DFT results

## In2AlAs3 (I-4m2), Ga dopant on an Al site (GaAl), 1 in 5
PBE results
ΔE_sub: 0.29 eV

## CsRbAgSbCl6 (F-43m), Ge substituting for Sb, 1 in 4
PBEsol results
remark: doubtful
ΔE_sub: 0.14 eV

## spinel CdGa2O4 (Fd-3m), Zn substituting for Ga, 1 in 8
PBE results
ΔE_sub: 2.70 eV

## GeSi2N4 (Pm), B dopant on a Ge site (BGe) (site 1 of 2), 1 in 4
PBEsol results
ΔE_sub: 0.21 eV

## WMoS2Se2 (P3m1), Fe dopant on a W site (FeW), 1 in 4
PET-OMat-S+D3(BJ) (machine-learned potential) results
ΔE_sub: 1.90 eV

## Ti2CdPb (Pmmm), Mg dopant on a Cd site (MgCd), 1 in 8
r2SCAN results
remark: doubtful: it includes the strain energy of another functional's geometry
ΔE_sub: 0.14 eV

## SnGeTiSiO8 (Imm2), N dopant on an O site (NO) (next to 1 Ge, 1 Si and 1 Ti), 1 in 24
r2SCAN results
remark: doubtful: it includes the strain energy of another functional's geometry
ΔE_sub: 4.51 eV

## ordered Ga0.2Al0.8P (Cm), Si dopant on a P site (SiP) (site 3 of 5), 1 in 15
SevenNet-0+D3(BJ) (machine-learned potential) results
ΔE_sub: 1.72 eV

## Na2NBr (P-6m2), C dopant on a N site (CN), 1 in 8
PBEsol results
ΔE_sub: 0.10 eV

## LiHS (Ama2), Zn dopant on a Li site (ZnLi), 1 in 16
LDA results
remark: doubtful: it includes the strain energy of another functional's geometry
ΔE_sub: 3.02 eV

## ScAlN2 (R-3m), C substituting for N, 1 in 14
AM05 results
remark: doubtful: it includes the strain energy of another functional's geometry
ΔE_sub: 4.49 eV

## RbLaS2 (R-3m), Y substituting for La, 1 in 7
PET-OMat-S (machine-learned potential) results
ΔE_sub: 0.20 eV

## Sr2HfSnO6 (I4/m), Sb substituting for Sn, 1 in 4
PBE results
remark: doubtful
ΔE_sub: 1.82 eV

## rock-salt TiN (Fm-3m), Cl substituting for N, 1 in 16
PBEsol results
ΔE_sub: 4.01 eV

## Hf2ZrTa3N6 (P3m1), P dopant on a N site (PN) (site 6 of 6), 1 in 24
SevenNet-l3i5 (machine-learned potential) results
ΔE_sub: 2.17 eV

## GaS (R-3m), In dopant on a Ga site (InGa), 1 in 14
LDA results
remark: doubtful: it includes the strain energy of another functional's geometry
ΔE_sub: 0.36 eV